Simulation summary

crystal  symmetry  system  theory  result
CaBeSi  P63/mmc  -  r2SCAN  crystal density 2.25 g/cm^3; formation energy with respect to competing phases 17 meV per atom; E_coh 3.91 eV/atom; Fermi-level density of states 0.21 per eV per atom
NaHF2  I4/m  NSP calculation  PBE  K_0 21 GPa